Computed values

PBEsol gives the (112̄0) surface of Ni₃CuAl₃ intermetallic (R3m, No. 160) (4.0 Å slab) a net spin moment of 0.19 μB/atom.
PBEsol predicts that the (0001) surface of plutonium(III) chloride (P6₃/m, No. 176) (4.2 Å slab) has a net spin moment of 1.25 μB/atom.
LDA predicts that a 2D slab of Co₂Te₂ClBr (Pmm2, No. 25) (2-layer-thick film) has a net spin moment of 0.00 μB/atom.
PBEsol predicts that a (010) surface slab of barium strontium iron oxide BaSr₂FeO₅ (around 12 Å in thickness, indices relative to the ordered structure's axes, outermost O exchanged for Se) has a net spin moment of 0.43 μB/atom.
HSE06 predicts that the (1 0 0) surface of calcium nickel oxide CaNi₂O₅ (Pmmn, No. 59) (5.4 Å slab) has a net spin moment of 0.25 μB/atom.
N12 predicts that the (1 0 0) surface of cesium calcium manganese chloride CsCaMnCl₆ (C2, No. 5) (13.8 Å slab) has a net spin moment of 0.44 μB/atom.
r2SCAN predicts that the (1 0 0) surface of vanadium ruthenium germanide VRu₄Ge₃ (I4/mmm, No. 139) (8.4 Å slab) has a net spin moment of 0.00 μB/atom.
PBEsol+SOC predicts that neptunium(III) bromide (P6₃/m, No. 176) has a net spin moment of 0.92 μB/atom.
SOGGA gives a 2D slab of vanadium manganese bromide V₂MnBr₆ (C2/m, No. 12) (2-layer-thick film) (remark: not the ground state) a net spin moment of 1.22 μB/atom.
PBEsol gives the (0 0 1) surface of HfCrAl₄ intermetallic (Pmma, No. 51) (6.6 Å slab) a net spin moment of 0.40 μB/atom.
r2SCAN gives triiron boride (Pnma, No. 62) a net spin moment of 1.80 μB/atom.
r2SCAN+rVV10 predicts that Mn₂FePdNi₂ intermetallic (P4mm, No. 99) has a net spin moment of 2.14 μB/atom.